First-principles data

ωB97M-V/SMD//B3LYP-D4 gives aqueous Si–N bond cleavage in Si(NH2)3-NH2 (Si3N4 cluster model) by H2O with the assistance of H3PO4 (3 additional explicit H₂O, etchant at 1 mol L⁻¹, associative reaction path) (remark: this method missed its lab check) an electronic energy of the third transition state relative to the separated reactants (H transfer) of -134.7 kJ/mol, an electronic energy of the fourth intermediate relative to the separated reactants (adduct) of -157.2 kJ/mol and an electronic energy of the fourth transition state relative to the separated reactants (Si-N breaks) of -98.8 kJ/mol.